Formula, Theory, States at Fermi level with spin-orbit coupling [per eV per atom]
NiAs-type FeSb, r2SCAN meta-GGA, 0.49